Computed values

Task: estimate the HISS result for a Si dangling bond (backed by two Ge and one O) with added F near the interface of HfO2/SiO2 on Si0.75Ge0.25(001) strained to Si (0.4 Å into the Si0.75Ge0.25 from interface 4, the lower (001) face of Si0.75Ge0.25 against SiO2) (remark: one site in one model; the site was built around H, so may be tight; a lower structure may be missing; not checked against measurements).
Answer: energy change upon passivation, with atoms supplied by or released as F₂ molecules and the Fermi energy at the center of the Si₀.₇₅Ge₀.₂₅ bandgap (negative when exothermic) -5.72 eV and passivation reaction energy (negative if exothermic) from HF, releasing 1/2 H2 (Fermi level at mid-gap of Si0.75Ge0.25) -2.68 eV

Q: What does HISS give for W on Ga's site with added F near the interface of amorphous SiO2 on amorphous InGaZnO4 (model 2) (2.5 Å into the amorphous InGaZnO4 from interface 1) (remark: one site in one model; includes a wider rearrangement of the stack; not checked against measurements)?
A: The reaction energy for defect passivation using F₂ molecules as source or sink of atoms, Fermi level at the middle of the amorphous InGaZnO₄ band gap (exothermic negative) is -2.51 eV and the energy of reaction for passivation from HF with 1/2 H₂ given off, Fermi energy at midgap of amorphous InGaZnO₄ (negative = exothermic) is 0.53 eV.

Task: estimate the HISS result for an O vacancy with added 2 F near the interface of amorphous HfO2 on amorphous InGa3Zn2O8 (2.0 Å into the amorphous HfO2 from interface 1) (remark: one site in one model; includes a wider rearrangement of the stack; a lower structure may be missing; not checked against measurements).
Answer: reaction energy for defect passivation using F₂ molecules as source or sink of atoms, Fermi level at the middle of the amorphous InGa₃Zn₂O₈ band gap (exothermic negative) -4.17 eV and energy of the passivation reaction with 2 HF that releases H₂ (negative = exothermic), E_F at midgap of amorphous InGa₃Zn₂O₈ 1.92 eV

Task: estimate the r²SCAN result for a Ga dangling bond (backed by three N) with added F near the interface of SiO2 on the polar faces of Al0.25Ga0.75N (0.6 Å into the Al0.25Ga0.75N from interface 1, the metal face, (0001), of Al0.25Ga0.75N against SiO2) (remark: one site in one model; the site was built around H, so may be tight; a lower structure may be missing; the passivant also bonds to other atoms; not checked against measurements).
Answer: energy change upon passivation, with atoms supplied by or released as F₂ molecules and the Fermi energy at the center of the Al₀.₂₅Ga₀.₇₅N bandgap (negative when exothermic) -3.76 eV and passivation reaction energy (negative if exothermic) from HF, releasing 1/2 H2 (Fermi level at mid-gap of Al0.25Ga0.75N) -0.95 eV

Task: estimate the HISS result for missing O atom with F added, near the boundary of amorphous Al₂O₃ on amorphous In₃GaZn₂O₈ (distance from interface 2 into the amorphous Al₂O₃: 0.4 Å) (remark: one site in one model; a nearby site is lower; a lower state of another sort isn't counted; includes a wider rearrangement of the stack; a lower structure may be missing; not checked against measurements).
Answer: reaction energy for defect passivation using F₂ molecules as source or sink of atoms, Fermi level at the middle of the amorphous In₃GaZn₂O₈ band gap (exothermic negative) -3.60 eV and energy of reaction for passivation from HF with 1/2 H₂ given off, Fermi energy at midgap of amorphous In₃GaZn₂O₈ (negative = exothermic) -0.56 eV

Q: What does r²SCAN give for a regular Si-Si bond with added F near the interface of Si4O5N2 on Si(001) (in the silicon, 1.0 Å away from interface 1) (remark: one site in one model; not checked against measurements)?
A: The energy of the passivation reaction with respect to free F₂ molecules, for a Fermi level at the center of the Si bandgap (negative values exothermic) is -3.68 eV and the energy of passivation by HF with elimination of 1/2 H₂ (E_F midway between the Si VBM and CBM, negative if exothermic) is -0.87 eV.

Task: estimate the HSE06 result for an O vacancy with added 2 F near the interface of amorphous Al2O3 on amorphous InGaZn4O7 (2.2 Å into the amorphous InGaZn4O7 from interface 1) (remark: one site in one model; a lower structure may be missing; not checked against measurements).
Answer: reaction energy for defect passivation using F₂ molecules as source or sink of atoms, Fermi level at the middle of the amorphous InGaZn₄O₇ band gap (exothermic negative) -6.09 eV and energy of the passivation reaction with 2 HF that releases H₂ (negative = exothermic), E_F at midgap of amorphous InGaZn₄O₇ -0.28 eV

Task: estimate the r²SCAN result for a Si dangling bond (backed by three O) with added F near the interface of nitrided SiO2 on Si(001) (distance from interface 1 into the amorphous SiO₂: 5.9 Å) (remark: one site in one model; the site was built around H, so may be tight; a lower structure may be missing; not checked against measurements).
Answer: energy of the passivation reaction with respect to free F₂ molecules, for a Fermi level at the center of the Si bandgap (negative values exothermic) -5.96 eV and energy of passivation by HF with elimination of 1/2 H₂ (E_F midway between the Si VBM and CBM, negative if exothermic) -3.14 eV

Q: What does HISS give for missing O atom with 2 F atoms added, near the boundary of amorphous HfO₂ on amorphous InGaZn₄O₇ (distance from interface 1 into the amorphous HfO₂: 1.8 Å) (remark: one site in one model; the defect moves or rebonds away from this site; a lower structure may be missing; not checked against measurements)?
A: The reaction energy for defect passivation using F₂ molecules as source or sink of atoms, Fermi level at the middle of the amorphous InGaZn₄O₇ band gap (exothermic negative) is -4.34 eV and the energy of the passivation reaction with 2 HF that releases H₂ (negative = exothermic), E_F at midgap of amorphous InGaZn₄O₇ is 1.74 eV.

Q: What does HSE06 give for substitutional W on an Ga site with added F near the amorphous Al₂O₃/amorphous InGaZnO₄ interface (distance from interface 1 into the amorphous InGaZnO₄: 0.5 Å) (remark: one site in one model; includes a wider rearrangement of the stack; not checked against measurements)?
A: The reaction energy for defect passivation using F₂ molecules as source or sink of atoms, Fermi level at the middle of the amorphous InGaZnO₄ band gap (exothermic negative) is -1.89 eV and the energy of reaction for passivation from HF with 1/2 H₂ given off, Fermi energy at midgap of amorphous InGaZnO₄ (negative = exothermic) is 1.01 eV.

Q: What does HSE06 give for an O vacancy with added F near the interface of amorphous HfO2 on amorphous In2O3 (5.4 Å into the amorphous HfO2 from interface 1) (remark: one site in one model; a nearby site is lower; a lower state of another sort isn't counted; a lower structure may be missing; not checked against measurements)?
A: The reaction energy for defect passivation using F₂ molecules as source or sink of atoms, Fermi level at the middle of the amorphous In₂O₃ band gap (exothermic negative) is -3.72 eV and the energy of reaction for passivation from HF with 1/2 H₂ given off, Fermi energy at midgap of amorphous In₂O₃ (negative = exothermic) is -0.82 eV.

Task: estimate the HISS result for an O vacancy with added 2 F near the interface of orthorhombic Hf0.5Zr0.5O2(100) on amorphous SiO2 (0.3 Å from interface 1, on the orthorhombic Hf₀.₅Zr₀.₅O₂ side) (remark: one site in one model; the defect moves or rebonds away from this site; not checked against measurements).
Answer: passivation reaction energy (negative if exothermic) exchanging atoms with F2 molecules (Fermi level at mid-gap of orthorhombic Hf0.5Zr0.5O2) -6.90 eV and passivation reaction energy (negative if exothermic) from 2 HF, releasing H2 (Fermi level at mid-gap of orthorhombic Hf0.5Zr0.5O2) -0.82 eV

Task: estimate the HISS result for a Ge dangling bond (backed by three Ge) with added F near the interface of nitrided GeO2 on Ge(001) (in the germanium, 0.9 Å away from interface 1) (remark: one site in one model; the site was built around H, so may be tight; a lower structure may be missing; not checked against measurements).
Answer: energy of the passivation reaction with respect to free F₂ molecules, for a Fermi level at the center of the Ge bandgap (negative values exothermic) -3.50 eV and energy of passivation by HF with elimination of 1/2 H₂ (E_F midway between the Ge VBM and CBM, negative if exothermic) -0.46 eV

Task: estimate the HISS result for missing O atom with F added, near the boundary of amorphous Al₂O₃ on amorphous SiO₂ (distance from interface 1 into the amorphous Al₂O₃: 0.6 Å) (remark: one site in one model; a lower structure may be missing; includes a wider rearrangement of the stack; an unsure charge correction; not checked against measurements).
Answer: reaction energy for defect passivation using F₂ molecules as source or sink of atoms, Fermi level at the middle of the amorphous Al₂O₃ band gap (exothermic negative) -6.36 eV and energy of reaction for passivation from HF with 1/2 H₂ given off, Fermi energy at midgap of amorphous Al₂O₃ (negative = exothermic) -3.32 eV

Task: estimate the HSE06 result for an O vacancy with added F near the interface of amorphous HfO2 on amorphous InGaZnO4 (2.4 Å into the amorphous InGaZnO4 from interface 1) (remark: one site in one model; includes a wider rearrangement of the stack; a lower structure may be missing; not checked against measurements).
Answer: reaction energy for defect passivation using F₂ molecules as source or sink of atoms, Fermi level at the middle of the amorphous InGaZnO₄ band gap (exothermic negative) -2.43 eV and energy of reaction for passivation from HF with 1/2 H₂ given off, Fermi energy at midgap of amorphous InGaZnO₄ (negative = exothermic) 0.48 eV

Task: estimate the HISS result for missing O atom with F added, near the boundary of amorphous HfO₂ on amorphous In₃GaZn₂O₈ (distance from interface 1 into the amorphous HfO₂: 0.1 Å) (remark: one site in one model; a lower structure may be missing; not checked against measurements).
Answer: reaction energy for defect passivation using F₂ molecules as source or sink of atoms, Fermi level at the middle of the amorphous In₃GaZn₂O₈ band gap (exothermic negative) -2.68 eV and energy of reaction for passivation from HF with 1/2 H₂ given off, Fermi energy at midgap of amorphous In₃GaZn₂O₈ (negative = exothermic) 0.36 eV

Q: What does HSE06 give for an O vacancy with added 2 F near the interface of amorphous HfO2 on amorphous SiO2 (0.3 Å into the amorphous HfO2 from interface 1) (remark: one site in one model; a lower structure may be missing; not checked against measurements)?
A: The reaction energy for defect passivation using F₂ molecules as source or sink of atoms, Fermi level at the middle of the amorphous HfO₂ band gap (exothermic negative) is -8.31 eV and the energy of the passivation reaction with 2 HF that releases H₂ (negative = exothermic), E_F at midgap of amorphous HfO₂ is -2.50 eV.

Task: estimate the r²SCAN result for a Si dangling bond (backed by two Si and one O) with added F near the interface of HfO2/nitrided SiO2 on Si(001) (0.4 Å into the Si from interface 1, the upper (001) face of Si against SiO2) (remark: one site in one model; the site was built around H, so may be tight; a lower structure may be missing; not checked against measurements).
Answer: energy of the passivation reaction with respect to free F₂ molecules, for a Fermi level at the center of the Si bandgap (negative values exothermic) -5.40 eV and energy of passivation by HF with elimination of 1/2 H₂ (E_F midway between the Si VBM and CBM, negative if exothermic) -2.58 eV

Q: What does r²SCAN give for an As dangling bond (backed by one Al, one Ga and one In) with added F near the interface of Al2O3 on As-terminated In0.5Ga0.5As(001) (0.8 Å into In₀.₅Ga₀.₅As from its As-terminated (001) underside, which forms interface 2 with Al₂O₃) (remark: one site in one model; the defect moves or rebonds away from this site; the site was built around H, so may be tight; a lower structure may be missing; the passivant doesn't stay bonded at the defect; not checked against measurements)?
A: The energy change upon passivation, with atoms supplied by or released as F₂ molecules and the Fermi energy at the center of the In₀.₅Ga₀.₅As bandgap (negative when exothermic) is -3.76 eV and the passivation reaction energy (negative if exothermic) from HF, releasing 1/2 H2 (Fermi level at mid-gap of In0.5Ga0.5As) is -0.95 eV.

Task: estimate the HISS result for a Si dangling bond (backed by three Si, a centre of the Pb family) with added F near the interface of SiO2 on Si0.75Ge0.25(110) strained to Si (0.8 Å into the Si0.75Ge0.25 from interface 2) (remark: one site in one model; the site was built around H, so may be tight; a lower structure may be missing; not checked against measurements).
Answer: energy change upon passivation, with atoms supplied by or released as F₂ molecules and the Fermi energy at the center of the Si₀.₇₅Ge₀.₂₅ bandgap (negative when exothermic) -4.82 eV and passivation reaction energy (negative if exothermic) from HF, releasing 1/2 H2 (Fermi level at mid-gap of Si0.75Ge0.25) -1.78 eV

Q: What does r²SCAN give for a Ge dangling bond (backed by two Ge and one O) with added F near the interface of Al2O3 on Ge(001) (0.8 Å into the Ge from interface 1, the upper (001) face of Ge against Al2O3) (remark: one site in one model; the site was built around H, so may be tight; a lower structure may be missing; the passivant also bonds to other atoms; not checked against measurements)?
A: The energy of the passivation reaction with respect to free F₂ molecules, for a Fermi level at the center of the Ge bandgap (negative values exothermic) is -4.02 eV and the energy of passivation by HF with elimination of 1/2 H₂ (E_F midway between the Ge VBM and CBM, negative if exothermic) is -1.21 eV.

Q: What does r²SCAN give for an N vacancy with added 2 F near the interface of Al2O3 on GaN(0001) (1.5 Å into the GaN from interface 1, the Ga face, (0001), of GaN against Al2O3) (remark: one site in one model; the defect moves or rebonds away from this site; includes a wider rearrangement of the stack; not checked against measurements)?
A: The energy change upon passivation, with atoms supplied by or released as F₂ molecules and the Fermi energy at the center of the GaN bandgap (negative when exothermic) is -7.14 eV and the passivation reaction energy (negative if exothermic) from 2 HF, releasing H2 (Fermi level at mid-gap of GaN) is -1.50 eV.

Task: estimate the HSE06 result for an O vacancy with one extra F atom near the interface between (001)-oriented bixbyite In₂O₃ and an amorphous Al₂O₃ overlayer (4.7 Å inside the bixbyite In₂O₃ layer, measured from interface 1) (remark: one site in one model; not checked against measurements).
Answer: reaction energy ΔE for passivation with a reservoir of F₂ molecules and the Fermi level in the middle of the bixbyite In₂O₃ band gap (exothermic if ΔE < 0) -3.65 eV and passivation reaction energy (negative if exothermic) from HF, releasing 1/2 H2 (Fermi level at mid-gap of bixbyite In2O3) -0.74 eV

Q: What does r²SCAN give for a Ga dangling bond (backed by three N) with added F near the interface of SiO2 on the polar faces of GaN (0.6 Å inside GaN from interface 1, SiO₂/GaN on the (0001) Ga face) (remark: one site in one model; the site was built around H, so may be tight; a lower structure may be missing; not checked against measurements)?
A: The energy change upon passivation, with atoms supplied by or released as F₂ molecules and the Fermi energy at the center of the GaN bandgap (negative when exothermic) is -3.57 eV and the passivation reaction energy (negative if exothermic) from HF, releasing 1/2 H2 (Fermi level at mid-gap of GaN) is -0.75 eV.